crystal & symmetry & system & experimental value & functional & remark & result \\
\hline
Sn$_{3}$Au$_{3}$Sr & Pmmn, no. 59 & - & - & SOGGA & - & theoretical band gap 0.00 eV \\
InTi$_{4}$GeC$_{2}$ & P$\bar{6}$m2, no. 187 & neutral vacant Ti site (site 1 of 2), pure-element reservoirs, 32-atom supercell & - & hybrid DFT (HSE06) & doubtful: it includes the strain energy of another functional's geometry & formation energy 4.84 eV \\
ZrVCN (11$\bar{2}$0) & R$\bar{3}$m, no. 166 & d$_{slab}$ = 7.7 Å & - & DFT-PBEsol & - & density of states within about 0.2 eV of the Fermi level 0.543 states/eV per atom \\
Ti$_{2}$Sr$_{2}$AsSbOF$_{2}$ & I4mm, no. 107 & - & - & DFT (r2SCAN) & - & lattice constant a 4.072 Å; lattice constant c 20.23 Å \\
GaP & P42/mnm & (001) surface, 5.8 Å film & GaP (cubic, F-43m): electron affinity = 3.8 eV & HSE12 & - & electron affinity 4.37 eV \\
Pd$_{6}$BaSb$_{4}$ & P$\bar{6}$m2, no. 187 & - & - & r2SCAN-L & - & density of states within about 0.4 eV of the Fermi level 0.497 states/eV per atom \\
Pd$_{2}$RhV$_{2}$ (001) & I4/mmm, no. 139 & d$_{slab}$ = 9.4 Å & - & DFT-PBEsol & - & density of states within about 0.2 eV of the Fermi level 0.726 states/eV per atom \\
Al$_{2}$Te$_{3}$ & I4$_{1}$md, no. 109 & - & Al2Te3 (phase not stated): formation enthalpy = -78 kcal/mol (298 K, combustion microbomb calorimetry) & hybrid DFT (HSE06) & - & formation energy -0.57 eV per atom \\
Zr2Co & I4/mcm & - & - & DFT-PBEsol & - & density of states within about 0.4 eV of the Fermi level 1.184 states/eV per atom \\
B3 LiCl (110) & - & d$_{slab}$ = 3.8 Å & - & hybrid DFT (HSE06) & - & mean distance to the nearest neighbour 2.250 Å; distance between the film's outermost nuclei 2.010 Å; shortest distance between two atoms 2.250 Å \\
Cu$_{8}$Rh (110) & I4/mmm, no. 139 & d$_{slab}$ = 10.7 Å & - & DFT-PBEsol & - & surface energy 1.86 J/m² \\
AgRuTi$_{4}$ (110) & P4/mmm, no. 123 & d$_{slab}$ = 8.5 Å & - & DFT (r2SCAN) & - & density of states within about 0.2 eV of the Fermi level 0.973 states/eV per atom \\